DFT results

According to r²SCAN, a Ga atom (bonded to 5 O; 3.89 Å from the defect) at an O vacancy holding one H (charge +1; as H on metal; the missing O was bonded to 1 In and 2 Ga; nearest metals Ga at 1.8 Å, Ga at 1.9 Å, In at 2.1 Å, Ga at 3.0 Å and Ga at 3.3 Å) in a-In-Ga-O (cation ratio In:Ga = 1:2) (remark: such values missed their lab check; a learned potential made the glass) has a ⁷¹Ga NMR quadrupolar coupling parameter C_Q of 9.6 MHz and an EFG asymmetry parameter η of 0.86. At the LAK on r2SCAN geometries level, a Ga atom (bonded to 6 O; 2.33 Å from the defect) at interstitial H (charge +1; as a hydroxyl; nearest metals Ga at 2.3 Å, Ga at 2.4 Å, Ga at 2.7 Å, Ga at 2.7 Å and Ga at 3.0 Å) in amorphous Ga2O3 (remark: such values missed their lab check; a learned potential made the glass) shows a ⁷¹Ga NMR quadrupolar coupling parameter C_Q of -17.3 MHz. At the r²SCAN level, a Ga atom (bonded to 4 O; 3.91 Å from the defect) at an O vacancy (charge +2; the missing O was bonded to 1 In and 2 Ga; nearest metals Ga at 2.5 Å, In at 2.7 Å, In at 3.4 Å, Ga at 3.6 Å and Ga at 3.7 Å) in a-In-Ga-O (cation ratio In:Ga = 1:5) (remark: such values missed their lab check; a learned potential made the glass; includes a lasting rearrangement of the glass) shows a ⁷¹Ga NMR quadrupolar coupling parameter C_Q of 22.5 MHz and an EFG asymmetry parameter η of 0.75. At the LAK on r2SCAN geometries level, a Ga atom (bonded to 5 O at 1.85 to 2.29 Å) in a-Ga-Zn-O (cation ratio Ga:Zn = 1:5) (non-defective cell, melt-quench realization 6) (remark: such values missed their lab check; a learned potential made the glass) shows a ⁷¹Ga NMR quadrupolar coupling parameter C_Q of -13.7 MHz.